Calculated properties

| crystal | space group | method | surface energy [J/m²] |
|---|---|---|---|
| Cd₂Sr (101̄2) | No. 191 | r2SCAN+rVV10 | 0.75 |